C12H12ClCuN5O6 (space group No. 2); r2SCAN+rVV10; mean atomic volume 9.7 Å3/atom